DFT results

* monoclinic ordered Sr₀.₅Ca₀.₅Mg₂O₃ (#5): GGA-PBEsol me* 0.33 m0